First-principles data

MgPt₂In (I4/mmm, no. 139) (-1.5% isotropic strain within the (001) plane) was studied in r2SCAN-L, where its N(E) within ~0.2 eV of EF equals 0.228 states/eV per atom, its average vF equals 10.79 10⁵ m/s, its E(ε) − E(0) equals 4.870 meV/atom and its avg. in-plane stress (+ = tension) equals -3.122 GPa.
Mn₇Pd (Im3̄m, no. 229) was studied in PBEsol, where its N(E) within ~0.2 eV of EF equals 1.627 states/eV per atom, its spin polarization near EF equals 66.42 %, its elastic stiffness constant C11 equals 135.1 GPa, its elastic stiffness constant C12 equals 143.6 GPa, its elastic stiffness constant C44 equals 120.3 GPa and its max. atomic spin moment ms equals 2.684 μB.